DFT results

We ran DFT-HSE06 on Pb3CaSe4 (Cmmm) and found that its computed Eg is 1.02 eV.
When Fe5ZrO3 (P31m) (on the lattice of ZrTi5O3) is calculated with DFT-r2SCAN, the DOS near EF (about ±0.2 eV) is 0.476 states/eV per atom, the spin polarization near the Fermi level is -77.72 % and the maximum atom-resolved spin moment is 3.304 Bohr magnetons.